DFT results

compound, space group, case, theory, remark, result
Hf2NiSi2, Immm, -, GGA-PBEsol, -, calculated VBM–CBM gap 0.00 eV
ordered BeS₀.₅Se₀.₅, I4̄2d, 4 GPa, r²SCAN, -, ΔV/V -4.107 %
AlSnGe₂C₃N, Pm, -, GGA-PBEsol, -, atomic volume 12.6 Å^3/atom
K₃Ag₃P₂, R3̄m, -, GAM, doubtful, CBM effective mass 0.35 m₀
MnRu₂Sn, R3̄m, lattice parameters set to MnRu₂Ga values, GGA-PBEsol, -, average nearest-neighbor distance 2.551 Å; average distance from the Sn site to its 8 nearest neighbors 2.560 Å
MgTiN2, R-3m, -, MACE-MPA-0 (machine-learned potential), -, atomic volume 9.9 Å^3/atom
MgZn4Se5, I-4m2, -4.5% biaxial strain in the (001) plane, HISS, -, calculated VBM–CBM gap 3.07 eV
HgInAt4, I-4, -, PET-MAD-S 1.6 (machine-learned potential), doubtful: it relaxed to a cell whose proportions differ from the given one's by over 8%, G_H 2.30 GPa; Hill Young's modulus E_H 6.40 GPa; c11 13.64 GPa; c12 5.77 GPa; c13 8.92 GPa; c33 11.16 GPa
Au5Cu, P-62m, on the lattice of Au5Ag, HSEsol, -, calculated VBM–CBM gap 0.00 eV
Fe4Pt5, I4/mmm, -, v2-sregTM, -, calculated VBM–CBM gap 0.00 eV
B2 CoAl, Pm-3m, +4.5% shear strain between [001] and [110], PET-OMat-S (machine-learned potential), -, lowest optical phonon frequency at Γ (imaginary shown as negative) 294.2 cm⁻¹
Mg5CdZn2O8, P4/mmm, -, MACE-MPA-0 (machine-learned potential), -, c44 89.47 GPa; Voigt-Reuss-Hill Poisson ratio ν_VRH 0.272; longitudinal wave speed c_L in a polycrystal 7.170 km/s; transverse sound velocity v_t of the polycrystalline aggregate 4.013 km/s; elastic-constant Debye temperature T_D 608.3 K